DFT results

[r2SCAN+D3(BJ)] Cu4GaGe (space group Imma) (remark: doubtful: it includes the strain energy of another functional's geometry): ΔHf = 0.00 eV/atom
[HSE] BaTaRhO6 (11-20) (space group P312), 5.3-Å-thick slab: IP = 7.22 eV